First-principles data

rhombohedral Hf2TiNbN4 (space group R3m, no. 160) | PBE (remark: doubtful: it includes the strain energy of another functional's geometry) | ΔH_f -1.6 eV atom⁻¹
orthorhombic CdZnSnO4 (space group Pmma, no. 51), under uniaxial strain of +3% in the [001] direction | PBEsol | length of lattice vector a 6.097 Å | cell parameter along the b axis 3.238 Å | unit cell dimension c 9.219 Å | calculated density 6.577 g cm⁻³ | average nearest-neighbor distance 2.041 Å | d_min(Sn–first shell) 1.996 Å